Relaxed structures from a DFT study of these cases:
- an O vacancy with added H near the interface of SiO2 on the polar faces of 4H-SiC
- an O vacancy near the interface of SiO2 on the polar faces of 4H-SiC

They can include metastable forms and reference structures, such as a clean host or a free molecule. Learned potentials proposed many of the starting structures, and made any amorphous part.

A periodic cell (C91H9O62Si120, charge +1), relaxed in r2SCAN:
282
Lattice="11.0972 0 0 -0.4268 11.089 0 -0.8096 0.6209 25.9901" pbc="T T T"
C 4.055 4.634 0.501
C 4.927 1.634 0.645
C 3.167 7.625 0.622
C 7.956 1.04 0.732
C 0.967 5.301 0.721
C 6.154 6.862 0.693
C 8.272 9.027 0.695
C 10.845 0.114 0.753
C 1.882 2.382 0.754
C 10.01 3.051 0.775
C 7.029 3.89 0.771
C 9.178 6.067 0.812
C 0.18 8.289 0.796
C 5.3 9.816 0.779
C 2.313 10.56 0.751
Si 3.621 2.898 1.233
Si 2.749 5.853 1.166
Si 6.593 2.175 1.344
Si 5.735 5.129 1.289
Si 7.85 7.321 1.348
Si 4.874 8.085 1.329
Si 1.892 8.819 1.338
Si 7.029 10.321 1.268
Si 1.456 0.662 1.374
Si 0.602 3.579 1.378
Si 8.733 4.317 1.386
Si -0.229 6.586 1.43
Si 9.98 9.5 1.371
Si 4.029 11.042 1.359
Si 9.628 1.366 1.49
C 2.75 5.844 3.121
C 6.594 2.152 3.231
C 3.619 2.899 3.16
C 5.728 5.112 3.191
C 7.874 7.321 3.23
C 4.878 8.073 3.213
C 1.905 8.806 3.227
C 7.034 10.312 3.188
C 4.034 11.037 3.238
C 1.467 0.669 3.255
C 9.601 1.389 3.325
C 0.618 3.61 3.257
C 8.735 4.357 3.259
C -0.222 6.573 3.284
C 9.999 9.523 3.253
Si 5.31 3.388 3.839
Si 2.34 4.127 3.817
Si 4.449 6.342 3.819
Si 1.497 7.074 3.847
Si 6.591 8.572 3.833
Si 6.171 0.43 3.857
Si 3.184 1.179 3.853
Si 0.21 1.897 3.916
Si 8.298 2.634 3.886
Si 10.445 4.845 3.887
Si 7.438 5.595 3.85
Si 9.582 7.806 3.884
Si 3.606 9.308 3.861
Si 0.619 10.028 3.876
Si 8.726 10.752 3.894
C 5.316 3.384 5.742
C 2.346 4.128 5.732
C 7.445 5.599 5.744
C 4.457 6.346 5.727
C 1.496 7.077 5.746
C 6.593 8.568 5.735
C 6.173 0.42 5.752
C 3.187 1.175 5.758
C 0.204 1.9 5.793
C 8.3 2.634 5.769
C 10.446 4.853 5.768
C 9.587 7.811 5.768
C 3.61 9.306 5.759
C 0.624 10.032 5.773
C 8.727 10.758 5.777
Si 1.485 0.671 6.402
Si 9.583 1.398 6.384
Si 6.589 2.141 6.376
Si 3.616 2.896 6.383
Si 0.643 3.632 6.379
Si 8.731 4.365 6.371
Si 5.733 5.114 6.359
Si 2.766 5.847 6.379
Si -0.213 6.582 6.37
Si 7.868 7.331 6.362
Si 4.888 8.07 6.37
Si 1.911 8.801 6.388
Si 10.014 9.535 6.397
Si 7.019 10.281 6.393
Si 4.041 11.029 6.388
C 5.733 5.118 8.247
C -0.207 6.589 8.25
C 7.868 7.339 8.242
C 1.487 0.675 8.296
C 9.584 1.397 8.261
C 6.588 2.133 8.264
C 3.62 2.892 8.287
C 0.65 3.634 8.261
C 8.737 4.364 8.252
C 2.766 5.848 8.282
C 4.893 8.07 8.27
C 1.913 8.804 8.284
C 10.018 9.541 8.286
C 7.021 10.286 8.29
C 4.042 11.026 8.29
Si 6.999 3.866 8.839
Si 9.169 6.121 8.83
Si 7.882 0.924 8.915
Si 4.889 1.658 8.939
Si 1.917 2.407 8.924
Si 10.046 3.113 8.851
Si 4.04 4.615 8.918
Si 1.059 5.354 8.91
Si 6.17 6.837 8.891
Si 3.195 7.572 8.918
Si 0.205 8.308 8.905
Si 8.304 9.052 8.906
Si 5.316 9.791 8.924
Si 2.341 10.529 8.919
Si -0.656 11.272 8.911
C 10.058 3.103 10.717
C 6.993 3.859 10.695
C 9.17 6.129 10.683
C 7.888 0.93 10.833
C 1.917 2.417 10.835
C 4.046 4.616 10.832
C 1.059 5.353 10.823
C 6.174 6.837 10.795
C 3.201 7.576 10.829
C 0.203 8.306 10.803
C 8.306 9.053 10.808
C 5.321 9.791 10.838
C 2.342 10.532 10.815
C -0.656 11.281 10.809
C 4.89 1.658 10.877
Si 8.741 4.364 11.108
Si 1.486 0.682 11.415
Si 6.616 2.175 11.448
Si 5.778 5.1 11.398
Si -0.248 6.57 11.403
Si 7.89 7.307 11.395
Si 1.907 8.808 11.429
Si 10.023 9.552 11.407
Si 7.033 10.288 11.444
Si 9.599 1.433 11.454
Si 3.609 2.908 11.504
Si 0.613 3.631 11.455
Si 2.771 5.851 11.458
Si 4.909 8.066 11.468
Si 4.037 11.007 11.489
C 8.748 4.352 12.836
C 1.495 0.683 13.273
C 5.823 5.088 13.288
C -0.276 6.544 13.312
C 7.909 7.281 13.301
C 1.89 8.807 13.311
C 10.025 9.568 13.29
C 7.039 10.289 13.35
C 9.6 1.462 13.446
C 6.634 2.191 13.388
C 0.575 3.638 13.406
C 2.79 5.867 13.369
C 4.926 8.06 13.421
C 4.046 10.991 13.439
C 3.593 2.927 13.48
Si 7.645 5.447 13.813
Si 8.375 2.891 13.886
Si 10.209 4.801 13.86
Si 4.556 6.303 13.932
Si 1.43 7.081 13.907
Si 9.606 7.821 13.86
Si 0.631 10.058 13.903
Si 8.749 10.791 13.941
Si 6.2 0.45 13.952
Si 3.174 1.154 13.982
Si 0.25 1.89 13.997
Si 5.356 3.421 13.973
Si 2.252 4.202 14.044
Si 6.666 8.531 13.967
Si 3.567 9.219 14.047
C 8.73 4.416 15.161
H 1.269 7.158 15.354
O 9.541 7.954 15.5
O 6.207 0.535 15.614
O 2.988 1.005 15.622
O 0.48 1.697 15.637
O 5.526 3.616 15.621
O 4.775 6.16 15.572
O 6.981 8.587 15.613
O 0.665 10.232 15.555
O 8.741 10.54 15.612
O 1.992 4.482 15.664
O 3.347 8.95 15.677
Si 8.482 8.996 16.144
Si 1.528 0.576 16.228
H 8.725 4.458 16.247
Si 5.164 4.91 16.53
H 9.473 0.725 16.845
Si 2.377 5.122 17.103
O 2.415 6.74 17.12
Si 3.053 8.232 17.116
Si 6.034 0.653 17.168
O 3.861 4.558 17.428
O 9.594 1.483 17.451
H 7.171 1.767 17.54
O 4.796 1.48 17.728
O 6.25 5.265 17.677
O 8.716 8.958 17.722
O 1.614 0.431 17.84
O 4.513 8.138 17.811
O 5.997 10.384 17.907
O 2.079 9.115 18.065
O 1.47 4.564 18.323
Si 8.506 2.113 18.4
O 8.658 3.698 18.528
O 8.89 6.438 18.671
Si 5.525 9.004 18.692
Si 8.371 7.957 18.944
Si 1.443 10.325 18.934
O 6.759 8.05 19.079
Si 4.49 2.204 19.176
O 2.941 2.579 19.306
Si 5.831 5.013 19.261
O 5.476 3.437 19.398
Si 8.648 5.053 19.485
O 0.017 10.015 19.625
O 8.129 1.338 19.736
Si 1.824 3.69 19.651
H 4.774 5.887 19.753
O 4.798 9.505 20.022
O 7.182 5.188 20.142
O 4.954 1.105 20.247
O 0.458 2.967 20.157
O 2.459 10.659 20.177
O 9.055 8.526 20.275
O 9.762 4.835 20.613
Si 4.004 10.732 20.696
Si 10.081 9.652 20.817
O 2.383 4.617 20.879
Si 8.626 1.106 21.286
Si -0.561 3.573 21.285
O 9.213 10.938 21.294
O 9.454 2.445 21.669
O 1.023 6.669 21.752
O -0.22 9.012 22.064
O 7.293 0.896 22.175
Si 1.615 5.22 22.186
O 4.463 10.668 22.239
O 0.365 4.182 22.479
Si 0.191 7.623 22.766
Si 5.583 11.506 23.083
O 9.952 6.796 23.2
O 2.5 5.474 23.51
O 5.208 1.572 23.831
O 1.15 7.905 24.039
O 8.827 4.458 24.087
O 4.112 3.7 24.22
O 9.749 2.031 24.292
O 5.056 5.996 24.296
O 3.935 8.195 24.261
O 6.673 8.242 24.27
O 2.369 10.116 24.323
O 8.695 10.383 24.318
O 6.147 10.639 24.301
O -0.01 11.244 24.322
O 2.614 1.586 24.36
Si 9.577 5.877 24.475
Si 3.666 5.171 24.609
Si 4.064 2.208 24.758
Si 5.314 7.514 24.817
Si 2.44 8.565 24.766
Si 7.312 9.664 24.835
Si 1.489 11.322 24.901
Si 9.624 11.63 24.882
Si 8.792 3.122 25.041
O 7.442 2.136 25.32
O -0.101 5.669 25.279
O 8.534 6.762 25.351
H 0.993 3.015 25.649
H 6.252 4.498 25.666
H -0.648 8.864 25.69
H 4.455 10.446 25.677

A periodic cell (C91H9O62Si120, charge +1), relaxed in r2SCAN:
282
Lattice="11.0972 0 0 -0.4268 11.089 0 -0.8096 0.6209 25.9901" pbc="T T T"
C 4.043 4.635 0.504
C 3.156 7.628 0.625
C 7.946 1.043 0.747
C 4.918 1.637 0.661
C 0.959 5.303 0.734
C 6.144 6.863 0.7
C 8.263 9.029 0.708
C 10.835 0.118 0.767
C 1.872 2.387 0.769
C 9.999 3.055 0.791
C 7.021 3.894 0.782
C 9.173 6.071 0.821
C 0.171 8.294 0.808
C 5.29 9.819 0.794
C 2.303 10.565 0.764
Si 3.613 2.902 1.24
Si 2.741 5.856 1.171
Si 5.724 5.132 1.292
Si 4.865 8.087 1.333
Si 1.885 8.822 1.344
Si 7.021 10.324 1.276
Si 1.445 0.667 1.382
Si 6.583 2.18 1.354
Si 0.592 3.583 1.389
Si 8.726 4.322 1.395
Si -0.236 6.59 1.44
Si 7.841 7.323 1.354
Si 9.97 9.504 1.379
Si 4.021 11.046 1.369
Si 9.62 1.37 1.502
C 2.745 5.85 3.136
C 6.588 2.161 3.246
C 3.613 2.908 3.174
C 5.722 5.118 3.202
C 7.869 7.324 3.242
C 4.873 8.076 3.224
C 1.9 8.811 3.237
C 7.028 10.319 3.203
C 1.461 0.677 3.266
C 9.595 1.398 3.34
C 0.61 3.617 3.273
C 8.729 4.364 3.274
C -0.227 6.578 3.298
C 9.993 9.529 3.266
C 4.029 11.044 3.25
Si 5.304 3.396 3.85
Si 2.332 4.133 3.829
Si 4.445 6.346 3.83
Si 6.588 8.577 3.842
Si 6.166 0.44 3.867
Si 3.179 1.187 3.859
Si 0.204 1.905 3.927
Si 8.292 2.642 3.9
Si 10.438 4.852 3.901
Si 7.432 5.601 3.862
Si 1.491 7.079 3.857
Si 9.576 7.811 3.892
Si 3.603 9.314 3.865
Si 0.615 10.035 3.88
Si 8.721 10.762 3.904
C 4.458 6.35 5.745
C 6.595 8.574 5.75
C 6.172 0.436 5.768
C 3.186 1.186 5.766
C 0.2 1.91 5.809
C 8.297 2.647 5.79
C 5.312 3.394 5.759
C 2.336 4.136 5.751
C 10.44 4.86 5.789
C 7.443 5.605 5.765
C 1.491 7.083 5.762
C 9.585 7.818 5.781
C 3.611 9.315 5.763
C 0.625 10.043 5.777
C 8.726 10.774 5.792
Si 1.486 0.682 6.404
Si 9.582 1.417 6.405
Si 6.587 2.159 6.398
Si 3.611 2.906 6.392
Si 0.632 3.638 6.401
Si 8.728 4.373 6.394
Si 5.735 5.118 6.381
Si 2.764 5.855 6.388
Si -0.221 6.589 6.387
Si 7.872 7.335 6.379
Si 4.888 8.079 6.373
Si 1.912 8.812 6.387
Si 10.014 9.547 6.393
Si 7.016 10.293 6.396
Si 4.039 11.039 6.39
C 1.493 0.689 8.299
C 9.586 1.424 8.294
C 6.589 2.159 8.3
C 3.616 2.904 8.298
C 0.634 3.641 8.298
C 8.736 4.374 8.285
C 5.744 5.12 8.283
C 2.769 5.856 8.291
C -0.217 6.594 8.28
C 7.879 7.341 8.272
C 4.894 8.082 8.273
C 1.919 8.816 8.281
C 10.021 9.558 8.276
C 7.019 10.299 8.289
C 4.043 11.039 8.291
Si 7.88 0.932 8.922
Si 4.882 1.668 8.944
Si 1.916 2.419 8.935
Si 10.023 3.146 8.916
Si 7.027 3.884 8.904
Si 4.043 4.623 8.929
Si 1.066 5.362 8.918
Si 9.164 6.104 8.883
Si 6.168 6.852 8.896
Si 3.196 7.584 8.917
Si 0.209 8.327 8.889
Si 8.309 9.073 8.892
Si 5.315 9.804 8.924
Si 2.345 10.542 8.92
Si -0.647 11.285 8.902
C 7.888 0.937 10.828
C 10.027 3.145 10.833
C 7.036 3.882 10.805
C 4.054 4.627 10.847
C 1.073 5.362 10.826
C 9.167 6.105 10.778
C 6.173 6.858 10.792
C 3.204 7.589 10.828
C 0.215 8.33 10.771
C 8.316 9.086 10.779
C 5.319 9.806 10.838
C 2.35 10.548 10.817
C -0.637 11.293 10.787
C 4.878 1.668 10.871
C 1.92 2.433 10.851
Si 1.494 0.694 11.42
Si 9.61 1.406 11.445
Si 6.596 2.158 11.446
Si 8.741 4.383 11.384
Si 5.775 5.13 11.407
Si -0.214 6.609 11.365
Si 7.887 7.363 11.354
Si 1.915 8.827 11.42
Si 10.037 9.567 11.38
Si 7.029 10.301 11.442
Si 3.616 2.92 11.522
Si 0.628 3.647 11.472
Si 2.781 5.868 11.461
Si 4.906 8.086 11.47
Si 4.039 11.019 11.508
C -0.223 6.611 13.232
C 7.913 7.376 13.214
C 10.053 9.559 13.248
C 1.504 0.704 13.275
C 6.578 2.137 13.334
C 8.723 4.254 13.303
C 5.812 5.129 13.299
C 1.902 8.831 13.297
C 7.032 10.302 13.335
C 9.634 1.368 13.363
C 0.604 3.648 13.433
C 2.795 5.884 13.371
C 4.926 8.08 13.416
C 3.618 2.945 13.507
C 4.038 10.995 13.465
Si 10.419 4.945 13.845
Si 7.53 5.683 13.781
Si 9.626 7.844 13.827
Si 8.296 2.52 13.922
Si 1.461 7.123 13.899
Si 0.638 10.071 13.894
Si 8.764 10.733 13.923
Si 6.185 0.433 14.017
Si 3.178 1.165 14.016
Si 0.237 1.877 14.003
Si 5.392 3.429 13.988
Si 4.538 6.34 13.951
Si 6.66 8.576 13.958
Si 2.288 4.217 14.069
Si 3.567 9.237 14.057
C 8.878 5.04 14.868
H 1.254 7.164 15.343
H 8.307 2.498 15.398
O 9.564 7.944 15.452
O 0.663 10.234 15.537
O 6.287 0.596 15.635
O 2.95 1.036 15.645
O 0.438 1.698 15.64
O 5.643 3.681 15.608
O 4.777 6.178 15.574
O 7.006 8.541 15.582
O 8.755 10.49 15.553
H 8.678 4.331 15.664
O 1.958 4.521 15.662
O 3.332 8.93 15.661
Si 8.506 8.984 16.13
Si 1.492 0.574 16.24
Si 5.183 4.933 16.547
Si 2.386 5.134 17.111
O 2.448 6.749 17.122
Si 3.081 8.251 17.132
Si 6.434 0.819 17.245
O 3.858 4.52 17.367
O 6.213 5.33 17.71
O 8.767 8.883 17.691
O 1.559 0.433 17.847
O 9.674 1.349 17.76
O 5.053 1.549 17.752
O 4.541 8.188 17.803
O 6.122 10.381 17.839
O 2.07 9.13 18.037
H -0.6 1.681 18.134
Si 8.278 1.974 18.291
O 1.485 4.559 18.321
O 8.457 3.624 18.366
O 8.878 6.346 18.562
Si 5.603 9.065 18.639
Si 8.392 7.867 18.894
Si 1.446 10.322 18.941
O 6.786 8.037 19.045
Si 4.57 2.228 19.149
O 2.987 2.555 19.192
Si 8.61 4.934 19.345
Si 5.831 5.085 19.314
O 5.402 3.545 19.493
Si 1.878 3.639 19.617
O 0.033 9.998 19.639
O 7.96 1.422 19.796
H 4.807 6.007 19.793
O 4.875 9.576 19.973
O 0.531 2.866 20.104
O 7.219 5.21 20.133
O 9.128 8.39 20.221
O 2.49 10.651 20.152
O 4.936 1.163 20.295
O 9.768 4.668 20.431
Si 4.041 10.759 20.669
Si 10.052 9.593 20.778
O 2.401 4.572 20.858
Si 8.58 1.071 21.243
Si -0.544 3.473 21.189
O 9.103 10.839 21.193
O 9.537 2.323 21.657
O 1.028 6.645 21.736
Si 1.601 5.179 22.146
O -0.249 8.993 22.057
O 7.313 0.882 22.243
O 4.474 10.65 22.225
O 0.339 4.15 22.389
Si 0.193 7.606 22.744
Si 5.577 11.486 23.089
O 9.963 6.772 23.2
O 2.469 5.412 23.496
O 5.186 1.537 23.852
O 1.157 7.897 24.019
O 8.808 4.465 24.11
O 4.139 3.697 24.244
O 9.744 2.042 24.315
O 5.026 6.004 24.294
O 3.931 8.215 24.271
O 6.674 8.229 24.287
O 2.355 10.125 24.334
O 8.68 10.389 24.334
O 6.117 10.618 24.326
O -0.024 11.246 24.338
O 2.595 1.602 24.383
Si 9.578 5.875 24.48
Si 3.645 5.162 24.597
Si 4.059 2.202 24.767
Si 5.302 7.516 24.819
Si 2.429 8.57 24.761
Si 7.299 9.662 24.843
Si 1.475 11.331 24.91
Si 9.608 11.637 24.889
Si 8.778 3.126 25.053
O 7.43 2.138 25.337
O -0.104 5.662 25.293
O 8.55 6.776 25.363
H 0.982 3.022 25.663
H 6.242 4.5 25.677
H -0.659 8.867 25.702
H 4.448 10.452 25.691

A periodic cell (C91H9O62Si120, charge +3), relaxed in r2SCAN:
282
Lattice="11.0972 0 0 -0.4268 11.089 0 -0.8096 0.6209 25.9901" pbc="T T T"
C 4.061 4.638 0.494
C 4.937 1.64 0.649
C 3.177 7.629 0.618
C 7.967 1.043 0.734
C 0.977 5.305 0.721
C 6.162 6.865 0.69
C 8.278 9.034 0.687
C 2.324 10.565 0.749
C 10.856 0.119 0.756
C 1.891 2.387 0.755
C 10.018 3.056 0.782
C 7.039 3.894 0.77
C 9.19 6.073 0.809
C 0.189 8.294 0.796
C 5.311 9.821 0.776
Si 3.631 2.904 1.222
Si 2.759 5.858 1.155
Si 6.603 2.18 1.337
Si 5.742 5.133 1.276
Si 7.858 7.326 1.335
Si 4.885 8.088 1.317
Si 1.903 8.823 1.327
Si 7.04 10.326 1.26
Si 4.04 11.047 1.349
Si 1.465 0.666 1.365
Si 0.61 3.584 1.373
Si 8.744 4.323 1.38
Si -0.219 6.591 1.424
Si 9.987 9.505 1.36
Si 9.64 1.37 1.487
C 2.759 5.849 3.125
C 6.605 2.159 3.235
C 3.628 2.906 3.162
C 5.738 5.117 3.19
C 7.884 7.325 3.23
C 4.888 8.077 3.213
C 1.914 8.811 3.226
C 7.043 10.318 3.192
C 4.045 11.042 3.237
C 1.477 0.675 3.255
C 9.611 1.396 3.331
C 0.626 3.616 3.262
C 8.744 4.363 3.263
C -0.212 6.578 3.287
C 10.007 9.528 3.253
Si 6.181 0.438 3.848
Si 3.194 1.185 3.838
Si 5.32 3.394 3.828
Si 2.348 4.132 3.808
Si 7.447 5.601 3.841
Si 4.459 6.346 3.809
Si 1.505 7.079 3.837
Si 6.603 8.576 3.823
Si 3.616 9.313 3.847
Si 0.22 1.902 3.909
Si 8.308 2.64 3.881
Si 10.454 4.851 3.881
Si 9.591 7.81 3.872
Si 0.629 10.033 3.861
Si 8.736 10.759 3.886
C 5.326 3.39 5.746
C 2.351 4.132 5.739
C 4.469 6.349 5.732
C 6.606 8.572 5.74
C 6.183 0.431 5.758
C 3.197 1.181 5.755
C 0.213 1.905 5.799
C 8.31 2.642 5.78
C 10.453 4.858 5.778
C 7.455 5.604 5.753
C 1.502 7.082 5.751
C 9.597 7.816 5.771
C 3.62 9.313 5.756
C 0.635 10.038 5.768
C 8.738 10.768 5.784
Si 4.897 8.077 6.35
Si 1.497 0.675 6.383
Si 9.594 1.41 6.381
Si 6.599 2.154 6.371
Si 3.625 2.9 6.365
Si 0.647 3.634 6.375
Si 8.74 4.371 6.366
Si 5.745 5.116 6.352
Si 2.773 5.853 6.362
Si -0.209 6.587 6.362
Si 7.882 7.334 6.353
Si 1.92 8.809 6.371
Si 10.026 9.542 6.377
Si 7.028 10.289 6.376
Si 4.049 11.037 6.37
C 1.5 0.678 8.292
C 9.596 1.413 8.283
C 6.6 2.152 8.288
C 3.629 2.894 8.282
C 0.649 3.635 8.284
C 8.747 4.37 8.273
C 5.748 5.116 8.269
C 2.772 5.854 8.277
C -0.208 6.591 8.268
C 7.886 7.338 8.261
C 4.899 8.081 8.263
C 1.922 8.812 8.282
C 10.031 9.549 8.279
C 7.028 10.295 8.287
C 4.052 11.037 8.288
Si 9.176 6.106 8.848
Si 7.89 0.93 8.901
Si 4.897 1.665 8.925
Si 1.93 2.406 8.904
Si 10.039 3.133 8.874
Si 7.031 3.877 8.861
Si 4.038 4.617 8.888
Si 1.069 5.36 8.894
Si 6.172 6.851 8.861
Si 3.2 7.58 8.896
Si 0.216 8.315 8.886
Si 8.317 9.068 8.871
Si 5.321 9.801 8.903
Si 2.355 10.536 8.907
Si -0.638 11.276 8.889
C 7.896 0.937 10.831
C 1.938 2.411 10.822
C 10.047 3.125 10.801
C 7.036 3.879 10.779
C 4.03 4.617 10.814
C 1.067 5.355 10.817
C 9.171 6.104 10.759
C 6.17 6.856 10.775
C 3.203 7.584 10.817
C 0.214 8.309 10.797
C 8.32 9.081 10.786
C 5.323 9.805 10.831
C 2.361 10.541 10.822
C -0.633 11.279 10.795
C 4.9 1.67 10.889
Si 8.765 4.363 11.27
Si 5.737 5.12 11.316
Si 7.888 7.357 11.308
Si 1.504 0.685 11.407
Si 9.617 1.401 11.422
Si 6.62 2.167 11.439
Si 0.657 3.625 11.419
Si 2.769 5.868 11.438
Si -0.219 6.582 11.387
Si 4.897 8.087 11.446
Si 1.92 8.819 11.417
Si 10.043 9.554 11.382
Si 7.028 10.298 11.415
Si 3.617 2.912 11.502
Si 4.051 11.019 11.495
C 8.679 4.428 13.204
C 5.723 5.126 13.227
C 7.888 7.379 13.245
C 1.511 0.689 13.272
C 0.636 3.604 13.341
C -0.251 6.557 13.316
C 1.899 8.828 13.3
C 10.045 9.545 13.269
C 7.032 10.305 13.322
C 9.636 1.398 13.39
C 6.633 2.19 13.411
C 2.77 5.887 13.354
C 4.906 8.088 13.399
C 3.616 2.944 13.507
Si 7.401 5.68 13.453
C 4.061 11.014 13.501
Si 10.456 4.82 13.836
Si 9.615 7.824 13.85
Si 8.384 2.662 13.874
Si 4.492 6.357 13.926
Si 1.454 7.121 13.919
Si 0.642 10.064 13.898
Si 8.764 10.732 13.902
Si 6.217 0.448 13.96
Si 3.173 1.171 14.016
Si 0.267 1.874 13.991
Si 5.37 3.448 13.99
Si 2.275 4.22 14.044
Si 6.616 8.579 13.956
Si 3.558 9.238 14.069
C 9.083 4.09 14.865
H 1.27 7.195 15.362
O 4.764 6.185 15.536
O 9.495 7.899 15.476
O 0.634 10.239 15.539
O 8.64 10.467 15.549
O 2.949 1.025 15.639
O 0.446 1.705 15.643
O 5.672 3.724 15.592
O 1.877 4.542 15.621
H 8.491 4.659 15.59
O 6.94 8.544 15.585
O 6.622 0.525 15.703
O 3.324 8.946 15.67
H 7.106 11.179 15.762
Si 1.5 0.565 16.25
Si 8.442 8.937 16.154
Si 5.149 4.958 16.537
H 10.141 1.962 17.019
Si 2.336 5.138 17.082
O 2.434 6.751 17.102
Si 3.057 8.256 17.143
O 9.249 1.621 17.15
O 3.805 4.492 17.288
Si 6.334 0.889 17.457
O 4.891 1.6 17.614
O 6.151 5.372 17.713
O 8.689 8.906 17.71
O 1.542 0.432 17.845
O 4.525 8.175 17.794
O 5.987 10.426 17.926
O 2.064 9.143 18.054
Si 8.206 2.097 18.289
O 1.441 4.578 18.294
O 8.4 3.711 18.475
O 8.813 6.409 18.652
Si 5.514 9.057 18.707
Si 8.336 7.93 18.97
Si 1.409 10.33 18.956
Si 4.463 2.25 19.079
O 6.732 8.084 19.103
O 2.897 2.568 19.189
Si 5.751 5.094 19.315
O 5.362 3.528 19.409
Si 8.54 5.016 19.464
Si 1.802 3.678 19.618
O -0.012 9.993 19.62
O 8.269 1.323 19.7
H 4.681 5.973 19.77
O 4.737 9.515 20.02
O 4.949 1.112 20.104
O 0.439 2.956 20.107
O 7.104 5.255 20.18
O 2.423 10.707 20.173
O 9.058 8.491 20.276
O 9.692 4.767 20.547
Si 3.98 10.782 20.662
O 2.385 4.59 20.838
Si 10.069 9.627 20.833
Si -0.583 3.552 21.246
Si 8.655 1.095 21.262
O 9.204 10.896 21.329
O 9.486 2.411 21.704
O 1.046 6.662 21.724
O 7.292 0.915 22.127
O -0.201 8.995 22.059
Si 1.619 5.204 22.15
O 4.437 10.769 22.2
O 0.352 4.188 22.419
Si 0.217 7.605 22.753
Si 5.599 11.535 23.057
O 9.979 6.779 23.192
O 2.504 5.443 23.48
O 5.25 1.585 23.857
O 1.177 7.884 24.029
O 8.83 4.465 24.096
O 4.132 3.703 24.225
O 6.154 10.623 24.248
O 9.773 2.045 24.306
O 5.057 6 24.289
O 3.953 8.209 24.258
O 6.695 8.232 24.275
O 2.376 10.115 24.318
O 8.706 10.393 24.322
O 0.002 11.248 24.324
O 2.636 1.586 24.359
Si 9.594 5.876 24.471
Si 3.668 5.172 24.588
Si 4.084 2.211 24.756
Si 5.326 7.515 24.807
Si 2.453 8.565 24.754
Si 7.319 9.669 24.816
Si 1.502 11.326 24.892
Si 9.636 11.638 24.878
Si 8.804 3.126 25.041
O 7.462 2.13 25.327
O -0.086 5.66 25.283
O 8.565 6.774 25.353
H 1 3.021 25.649
H 6.262 4.502 25.664
H -0.641 8.866 25.69
H 4.472 10.453 25.672
